First-principles data

compound & symmetry & case & functional & remark & result & measured \\
\hline
rhombohedral BiBa₃N & R3̄m & temperature: 300 & r²SCAN+rVV10 & - & c-axis lattice thermal conductivity at 300 K from the Boltzmann transport equation with r2SCAN 0.85 W/mK & - \\
SiC & P63 & start: r²SCAN, carriers: holes & G0W0@r²SCAN, with spin-orbit coupling where it matters, at 300 K & - & valence-band density of states mass from G₀W₀ 1.47 m_0 & - \\
orthorhombic W₂Zr₃N₈ & Cmce & - & r²SCAN & - & shear elastic modulus 78 GPa; tensile modulus 203 GPa & - \\
Ti3Ta2N4 & P-3m1 & - & r²SCAN & - & net spin moment 0.00 μ_B/atom & - \\
orthorhombic AlB₂N₃ & Imm2 & temperature: 300 & r²SCAN & - & largest principal value of the r2SCAN BTE lattice thermal conductivity tensor at 300 K 165.47 W/mK; directionally averaged lattice thermal conductivity κ_l at 300 K for a monoisotopic composition (Peierls–Boltzmann equation, r2SCAN) 151.95 W/mK; proportion of heat-carrying phonon scattering due to four-phonon interactions in an r2SCAN BTE calculation at 300 K 1.2 %; phonon mean free path at which the normalized cumulative κ_L reaches 0.5 (BTE with r2SCAN, T = 300 K) 129.7 nm; lattice contribution to the thermal conductivity along a at 300 K (Boltzmann transport, r2SCAN functional) 165.47 W/mK; phonon thermal conductivity along b at 300 K from r²SCAN Boltzmann transport calculations 129.80 W/mK & - \\
tetragonal AuBaO₂ & P4/mmm & - & r²SCAN & - & bulk modulus 102 GPa & - \\
α-Ti₃SiC₂ & - & - & linear response in PBEsol & - & dimensionless e-ph coupling constant 0.29 & - \\
tetragonal WSi2 & I4/mmm & - & r²SCAN, quasi-harmonic to first order & - & r²SCAN orientation-averaged coefficient of linear thermal expansion at 300 K 6.4 ppm/K; r²SCAN mean coefficient of linear thermal expansion (CLTE) between 300 and 1000 K 7.2 ppm/K; mode-averaged Grüneisen parameter at 300 K calculated with the r²SCAN functional 1.67; α_V B_T (300 K, r²SCAN) 4.38 MPa/K & linear thermal expansion coefficient 7.9 10⁻⁶/K (273 to 1473 K) \\
monoclinic SrN₂H₆Te & C2/c & - & r²SCAN & - & ε_∞ (r2SCAN) 3.83 & - \\
orthorhombic HgP₂ & Pna2₁ & temperature: 300 & Boltzmann equation in PBEsol & - & average lattice thermal conductivity at 300 K from the Boltzmann transport equation (PBEsol) 2.98 W/mK; phonon thermal conductivity κ_ph in the direction where it is lowest, from the Boltzmann equation with the PBEsol functional at 300 K 2.21 W/mK; max/min anisotropy ratio of κ_lat at 300 K from Boltzmann transport calculations using the PBEsol functional 1.60; mean frequency-normalised phonon broadening at 300 K from Boltzmann transport with the PBEsol functional 1.63 %; relative contribution of phonon coherences to the lattice thermal conductivity at 300 K (BTE, PBEsol) 1.74 % & - \\
monoclinic Au₂SbAsTe₂ & Cc & - & r²SCAN+rVV10 & - & shear elastic modulus 24 GPa & - \\
rhombohedral TaTm₆O₁₂ & R3̄ & - & r²SCAN & - & ΔH_f -3.75 eV atom⁻¹ & - \\
rhombohedral CuYO₂ & R3̄m & temperature: 300 & Boltzmann equation in PET-MAD, on a structure that the potential relaxed and DFT didn't & - & directionally averaged lattice contribution to the thermal conductivity at 300 K (MLFF + BTE) 21.35 W/mK; MLIP-BTE lattice thermal conductivity κ_L in the best-conducting direction at 300 K 24.82 W/mK; Boltzmann-transport lattice thermal conductivity κ_l along the poorest-conducting direction at 300 K from a machine-learned force field 19.62 W/mK; κ_L,max/κ_L,min at 300 K (MLIP, BTE) 1.26; MLIP-BTE average κ_lat at 300 K with no isotope scattering 21.57 W/mK; average fractional linewidth Γ/ω at T = 300 K from the phonon BTE with an ML potential 1.63 % & - \\
(011) orthorhombic TaDyN₂ surface & Pnma & - & r²SCAN & - & γ_surf 1.96 J m-2 & - \\
SrSi2 & P63/mmc & - & r²SCAN & - & ρ(300 K) 24.4 μΩ-cm & - \\
(0001) trigonal Al₉AuPt₈Ta₈Hf surface & P31m & - & r²SCAN & may be polar & γ_surf 1.91 J m-2 & - \\
TaOBr3 & C2/m & - & r²SCAN & - & theoretical min. direct gap 2.66 eV & - \\
Mg2PtAg & Fm-3m & compare: mixture & RPBE & - & RPBE equilibrium volume 17.64 Å^3/atom; RPBE formation energy -0.558 eV atom⁻¹ & - \\
rhombohedral CoLiK₂H₆ & R3̄m & - & the Bethe-Salpeter equation (on r²SCAN's bands) & - & BSE binding energy of the lowest singlet exciton 2.289 eV; ΔE_ST 495.7 meV; E(first non-dark singlet) − E(S_1) 1653 meV & - \\
monoclinic Ge₃Se₂S & P2₁/m & - & r²SCAN+rVV10 & - & shear elastic modulus 19 GPa; tensile modulus 46 GPa & - \\
monoclinic BiPb₃In & Cm & - & r²SCAN+rVV10 & - & theoretical density 10.47 g/cc; decomposition energy (negative if stable) 45 meV atom⁻¹; cohesive energy per atom 2.87 eV atom⁻¹; electronic density of states at the Fermi level N(E_F) 0.47 per eV per atom & - \\
(111) cubic In₂LiS₄ surface & Fd3̄m & - & r²SCAN & - & γ_surf 0.16 J m-2 & - \\
monoclinic Si₁₃F₄₂ & Pm & - & r²SCAN with independent particles and HSE06's gap, at long wavelengths & - & IPA birefringence Δn(0) in the static limit 0.130; index of refraction n(λ → ∞) at the independent-particle level 1.33 & - \\
K2Hf3O6(O2) & P-1 & - & r²SCAN0 & - & optical permittivity ε_opt 2.93; minimum optical phonon frequency at q = 0 61 1/cm; max. Gamma-point phonon frequency (incl. LO/TO splitting) 1005 1/cm & - \\
cubic BaTiO3 & Pm-3m & gap: own, wavelength: 248, period: 100, width: 30, height: 150 & r²SCAN with the gap of VASP's r²SCAN, with independent particles & - & optical constant n of the film at a wavelength of 248 nm 1.75; k (film, λ = 248 nm) 1.52 & - \\
trigonal Cd₃Te₂S & P3m1 & - & r²SCAN+rVV10 & - & theoretical band-gap energy 0.54 eV & - \\
rhombohedral AcKS₂ & R3̄m & - & G0W0 with the Bethe-Salpeter equation (from r²SCAN) & estimated for the indirect exciton, with the direct one at 4.15 eV & theoretical optical energy gap from BSE on top of G0W0 4.02 eV & - \\
(0001) hexagonal Nb₂TaNa₃O₆ surface & P6₃/mmc & - & r²SCAN & - & valence band maximum below the vacuum level 2.52 eV & - \\
GaAlTeO6 & P42nm & - & r²SCAN & - & mean atomic volume 10.0 Å^3/atom & - \\
monoclinic V₂O₅ & Cc & - & r²SCAN+rVV10 & - & bulk modulus 42 GPa & V2O5 (Pmmn): bulk modulus 50 GPa \\
triclinic Be₂BCON₃ & P1 & - & HSE06 & - & theoretical min. direct gap 4.75 eV & - \\
cubic Zr₃MgN₄ & Pm3̄m & - & PBEsol & - & shear elastic modulus 176 GPa; tensile modulus 426 GPa & - \\